Computed values

HSE12s predicts that rhombohedral ScPd₂Ga₄ in R3̄m (-2% [112̄0] uniaxial strain) has a density of electronic states g(E) within roughly 0.2 eV on either side of the Fermi level of 0.296 states/eV per atom, an E_strain of 2.216 meV atom⁻¹ and a uniaxial stress σ (positive in tension) of -2.158 GPa. DFT-PBEsol predicts that tetragonal Ag₂CuAl in P4/mmm has a density of electronic states g(E) within roughly 0.2 eV on either side of the Fermi level of 0.292 states/eV per atom, an average Fermi velocity of 11.28 10⁵ m/s, a VRH shear modulus G of 37.82 GPa, a Young's modulus E in the Hill approximation of 103.3 GPa, a C11 of 157.9 GPa and a C12 of 113.3 GPa. HISS predicts that Sc3UCo6Ge2 in P3m1 (+3% biaxial strain in the (0001) plane, other dimensions held) has a density of electronic states g(E) within roughly 0.4 eV on either side of the Fermi level of 0.458 states/eV per atom, an E_strain of 21.09 meV atom⁻¹ and a mean biaxial stress (tension positive) of 8.278 GPa. PET-OMat-S (machine-learned potential) gives Lu2ZnSi2 in Immm a ΔHf of -0.61 eV/atom. PET-OMat-S (machine-learned potential) gives tetragonal Co₄ZnAl₃ in P4/mmm a cell volume per atom of 11.6 Å3/atom. SevenNet-0 (machine-learned potential) predicts that orthorhombic CaCu₃PdZn₂ in Fmm2 ((001) in-plane biaxial strain of -1.6%) has a cell volume per atom of 15.5 Å3/atom. hybrid DFT (HSE06) gives CdPb4S4Se in R3m a theoretical min. direct gap of 1.013 eV. r2SCAN-L gives tetragonal Sb₂InSn in P4/mmm (-3% (001) biaxial strain, out-of-plane dimension fixed) (remark: doubtful: the k-mesh, or the interpolation on it, may be too coarse) a density of electronic states g(E) within roughly 0.2 eV on either side of the Fermi level of 0.474 states/eV per atom and an average Fermi velocity of 9.044 10⁵ m/s.